Calculated properties

With r2SCAN+rVV10 on rev-vdW-DF2 geometries, we obtain for an ordered monolayer of the thiol C11H24S (R-SH → RS* + ½ H2, R = undecyl) on bare Ru(0001) surface (5.29 molecules/nm², 1 per cell) (remark: this kind of calculation missed its lab check; such changes were mostly too negative) a coating-induced work function change of -2.47 eV. With BEEF-vdW on rev-vdW-DF2 geometries, we obtain for an ordered monolayer of the amine C4H11N (R-NH2 → RNH2*, R = butyl) on bare Mo(110) surface (3.58 molecules/nm², 1 per cell) (remark: this kind of calculation missed its lab check; such changes were mostly too negative) a coating-induced work function change of -2.30 eV. With rev-vdW-DF2, we obtain for an ordered monolayer of the amine C12H27N (R-NH2 → RNH2*, R = dodecyl) on bare (001) surface of the monoclinic polymorph of HfO₂ (3.79 molecules/nm², 1 per cell) (remark: this kind of calculation missed its lab check; such changes were mostly too negative) a coating-induced work function change Δφ from the vacuum level shift under flat-band conditions of -2.49 eV. Calculations on an ordered monolayer of the sulfonic acid C8H18O3S (R-SO3H → RSO3* + H*, R = octyl, H* on a surface anion) on clean α-Al₂O₃(0001) surface (2.56 molecules/nm², 1 per cell) with rev-vdW-DF2 (remark: this kind of calculation missed its lab check; such changes were mostly too negative) yield a coating-induced work function change Δφ from the vacuum level shift under flat-band conditions of -0.32 eV. Calculations on an ordered monolayer of the phosphonic acid C2H7O3P (R-PO(OH)2 → RPO3H* + ½ H2, R = ethyl) on unmodified TiN (100) surface (3.74 molecules/nm², 1 per cell) with rev-vdW-DF2 (remark: this kind of calculation missed its lab check; such changes were mostly too negative) yield a coating-induced work function change of 0.34 eV. With rev-vdW-DF2, we obtain for an ordered monolayer of the alkyne C6H10 (R-C≡CH → RCC* + ½ H2, R = butyl) on bare Cu(100) (3.94 molecules per nm², 1 per cell) (remark: this kind of calculation missed its lab check; such changes were mostly too negative) a coating-induced work function change of -1.56 eV. With r2SCAN+rVV10 on rev-vdW-DF2 geometries, we obtain for an ordered monolayer of the alcohol C18H38O (R-OH → RO* + ½ H2, R = octadecyl) on bare W(110) (4.72 molecules per nm², 1 per cell) (remark: this kind of calculation missed its lab check; such changes were mostly too negative) a coating-induced work function change of -2.49 eV. Calculations on an ordered monolayer of the amine C12H27N (R-NH2 → RNH2*, R = dodecyl) on bare anatase TiO2(101) (2.58 molecules per nm², 1 per cell) with r2SCAN+rVV10 on rev-vdW-DF2 geometries (remark: this kind of calculation missed its lab check; such changes were mostly too negative) yield a coating-induced work function change Δφ from the vacuum level shift under flat-band conditions of -1.86 eV.